First-principles data

Task: estimate the PBEsol result for the band of the rock of CH3 bonded to N (mixed with the rock of CH3 bonded to C; rock of CH2 bonded to C and N; the higher in wavenumber of 2 such; 3 modes per cell) at the reacting site after the step Hf(NEtMe)4 → Hf(NEtMe)3* + NEtMe* on bare p(2x2) Si(100) slab with buckled Si–Si dimers (1.2 nm² per periodic cell) (remark: the product may have lower forms).
Answer: intensity-weighted mean harmonic frequency 1177 cm-1

Task: estimate the rev-vdW-DF2 result for the band of the O-H stretch of OH bonded to Hf (the 3rd highest in wavenumber of 3 such; one mode per cell) at the reacting site before the step Hf-O-H* + HfCl4 → Hf-O-HfCl3* + HCl (earlier: HfCl4 binds at O-H and loses Cl as HCl, then H2O replaces the grafted group's Cl with OH, releasing HCl (three times)) on OH-terminated α-cristobalite SiO2(101) with 4.9 single Si-OH groups per nm² (1.6 nm² per periodic cell) (remark: such values missed their lab check in r2SCAN+rVV10).
Answer: ν̃_harm 3683 cm-1